First-principles data

At the DFT (PBE) level, Ag$_5$CuInSn [Pmm2, #25] (1 + 1 superlattice) shows an average distance between In and its 12 nearest neighbours of 2.982 Å.